Pt₄Ni in I4/mmm / DFT-HSE06 (remark: doubtful) / spin polarization ratio near the Fermi energy: -53.98 %